Computed values

Task: estimate the revTPSS result for CaPd$_2$As$_2$ (I4/mmm, tetragonal).
Answer: density of states within about 0.2 eV of the Fermi level 0.380 states/eV per atom

Q: What does AM05 give for a sheet of W2ReS6?
A: The density of states within about 0.2 eV of the Fermi level is 0.495 states/eV per atom.

Task: estimate the GGA-PBE result for Ba2ZrNbO6 (P4/mmm) (-1.5% uniaxial strain along [001]).
Answer: density of states within about 0.2 eV of the Fermi level 0.226 states/eV per atom, energy relative to the unstrained cell 2.831 meV/atom and uniaxial stress, positive in tension -4.079 GPa

Q: What does LDA+SOC give for molybdenum monocarbide (MoC) (F-43m, cubic) (fixed TaC cell)?
A: The density of states within about 0.2 eV of the Fermi level is 0.687 states/eV per atom.

Task: estimate the rev-vdW-DF2 result for TiWCP (R3m, rhombohedral) ((10-10) biaxial strain, ε = +3.6%).
Answer: density of states within about 0.2 eV of the Fermi level 0.580 states/eV per atom and mean Fermi velocity 3.564 10⁵ m/s

Q: What does DFT-LDA give for Fe$_2$Co$_3$Ni$_3$ (Pmmm, orthorhombic)?
A: The density of states within about 0.2 eV of the Fermi level is 0.950 states/eV per atom, the spin polarisation near the Fermi level is -30.40 % and the largest spin moment on one atom is 2.481 μB.

Task: estimate the GGA-PBE result for PtPdSi2 (Pmc21) (+1.5% shear strain between [010] and [100]).
Answer: density of states within about 0.2 eV of the Fermi level 0.256 states/eV per atom, energy relative to the unstrained cell 0.790 meV/atom and shear stress 1.126 GPa

Q: What does GGA-PBE give for In$_2$Al$_5$ (R-3m, rhombohedral) (+1.2% strain applied along the [11-20] axis)?
A: The density of states within about 0.2 eV of the Fermi level is 0.449 states/eV per atom, the energy relative to the unstrained cell is -1.169 meV/atom and the uniaxial stress, positive in tension is 0.506 GPa.

Q: What does GGA-PBE give for platinum (Pt) (Fm-3m, cubic)?
A: The density of states within about 0.2 eV of the Fermi level is 1.884 states/eV per atom, the mean Fermi velocity is 4.086 10⁵ m/s, the shear modulus (Hill average) is 51.83 GPa, the Young's modulus (Hill average) is 145.3 GPa, the elastic constant C11 is 301.0 GPa and the elastic constant C12 is 218.9 GPa.
Experimentally, Pt (Fm-3m) has a shear modulus of 62 GPa, a Young's modulus of 168 GPa (fcc), a C11 of 346.7 GPa (cubic, single crystal) and a C12 of 251 GPa (fcc).

Task: estimate the WC result for ordered Hf$_{0.5}$Ti$_{0.5}$Si (Pmn2$_1$, orthorhombic).
Answer: density of states within about 0.2 eV of the Fermi level 0.270 states/eV per atom

Q: What does GGA-PBE give for ordered Si$_{0.125}$Ge$_{0.875}$ (Cm, monoclinic) (external pressure of 4 GPa)?
A: The density of states within about 0.2 eV of the Fermi level is 0.021 states/eV per atom.

Task: estimate the GGA-PBEsol result for barium monogermanide (BaGe) (Cmcm, orthorhombic).
Answer: density of states within about 0.2 eV of the Fermi level 0.356 states/eV per atom

Q: What does PW91 give for fcc elemental tin (-2.4% strain applied along the [111] axis)?
A: The density of states within about 0.2 eV of the Fermi level is 0.529 states/eV per atom and the mean Fermi velocity is 14.90 10⁵ m/s.

Q: What does AM05 give for ordered Ni$_3$Ga$_{0.5}$Al$_{0.5}$ (P4/mmm, tetragonal) (external pressure of 4.5 GPa) (remark: doubtful: the average over energy may be far from the value at the Fermi level itself, and can even change the other way)?
A: The density of states within about 0.2 eV of the Fermi level is 1.019 states/eV per atom.

Q: What does DFT-LDA give for niobium metal (Nb) (Im-3m, cubic)?
A: The density of states within about 0.2 eV of the Fermi level is 1.467 states/eV per atom and the mean Fermi velocity is 5.785 10⁵ m/s.

Task: estimate the GGA-PBE result for an ultrathin sheet of NaTa$_2$S$_4$.
Answer: density of states within about 0.2 eV of the Fermi level 0.341 states/eV per atom

Task: estimate the r2SCAN meta-GGA result for CoCuAl (P3m1).
Answer: density of states within about 0.2 eV of the Fermi level 0.393 states/eV per atom, mean Fermi velocity 4.783 10⁵ m/s, spin polarisation near the Fermi level -6.65 % and largest spin moment on one atom 1.479 μB

Task: estimate the r2SCAN meta-GGA result for WZrS4 (P-6m2) (remark: doubtful: the k-mesh, or the interpolation on it, may be too coarse).
Answer: density of states within about 0.2 eV of the Fermi level 0.159 states/eV per atom

Task: estimate the GGA-PBE result for an ultrathin sheet of TaMoTe$_4$.
Answer: density of states within about 0.2 eV of the Fermi level 0.730 states/eV per atom

Task: estimate the GGA-PBE result for TiTaNb2 (Pmmm).
Answer: density of states within about 0.2 eV of the Fermi level 1.680 states/eV per atom and mean Fermi velocity 3.969 10⁵ m/s

Task: estimate the DFT-LDA result for TaPtS$_4$ (P2/m, monoclinic) (external pressure of 1.5 GPa).
Answer: density of states within about 0.2 eV of the Fermi level 0.539 states/eV per atom

Task: estimate the r2SCAN meta-GGA result for vanadium(IV) sulfide (VS$_2$) (Pnnm, orthorhombic).
Answer: density of states within about 0.2 eV of the Fermi level 0.237 states/eV per atom, spin polarisation near the Fermi level 72.31 % and largest spin moment on one atom 1.390 μB

Task: estimate the GGA-PBE result for TaMoCo3Ni3 (Pm) (-2.25% biaxial strain in the (001) plane, other dimensions held).
Answer: density of states within about 0.2 eV of the Fermi level 0.629 states/eV per atom, energy relative to the unstrained cell 23.22 meV/atom and mean in-plane stress, positive in tension -14.47 GPa

Task: estimate the GGA-PBE result for Ba$_2$VRuO$_6$ (P4/mmm, tetragonal) (+2.4% shear deformation between [100] and [001]).
Answer: density of states within about 0.2 eV of the Fermi level 0.340 states/eV per atom, largest spin moment on one atom 0.750 μB, energy relative to the unstrained cell 2.320 meV/atom and shear stress 2.418 GPa

Task: estimate the vdW-DF-cx result for TiVCl6 (P-31m) (-0.8% uniaxial strain along [0001]).
Answer: density of states within about 0.2 eV of the Fermi level 0.680 states/eV per atom, spin polarisation near the Fermi level 75.15 % and largest spin moment on one atom 1.797 μB

Q: What does PBE+D3(BJ) give for Al$_2$AsN (P4/mmm, tetragonal) (-1.5% strain applied along the [100] axis)?
A: The density of states within about 0.2 eV of the Fermi level is 0.167 states/eV per atom, the mean Fermi velocity is 3.984 10⁵ m/s, the energy relative to the unstrained cell is 1.666 meV/atom and the uniaxial stress, positive in tension is -2.706 GPa.

Task: estimate the r2SCAN+rVV10 result for Ni$_3$Cu$_3$Ge$_2$ (R3m, rhombohedral) (external pressure of 3 GPa).
Answer: density of states within about 0.2 eV of the Fermi level 0.443 states/eV per atom

Task: estimate the r2SCAN+rVV10 result for TiMo$_3$N$_4$ (P2/m, monoclinic) ((100) biaxial strain, ε = -2.4%).
Answer: density of states within about 0.2 eV of the Fermi level 0.426 states/eV per atom

Q: What does GGA-PBEsol give for NbTiSi$_2$ (Cmmm, orthorhombic)?
A: The density of states within about 0.2 eV of the Fermi level is 0.552 states/eV per atom.

Task: estimate the GGA-PBEsol result for Mn$_2$NiCuSb$_2$ (R3m, rhombohedral) (+0.8% strain applied along the [0001] axis).
Answer: density of states within about 0.2 eV of the Fermi level 0.391 states/eV per atom, spin polarisation near the Fermi level -3.90 %, largest spin moment on one atom 3.858 μB, energy relative to the unstrained cell 0.402 meV/atom and uniaxial stress, positive in tension 1.040 GPa

Q: What does r2SCAN meta-GGA give for PtCu$_5$ (Cmmm, orthorhombic)?
A: The density of states within about 0.2 eV of the Fermi level is 0.292 states/eV per atom.

Q: What does r2SCAN meta-GGA give for ordered Hf$_{0.5}$Ti$_{0.5}$C (Pmmn, orthorhombic)?
A: The density of states within about 0.2 eV of the Fermi level is 0.129 states/eV per atom.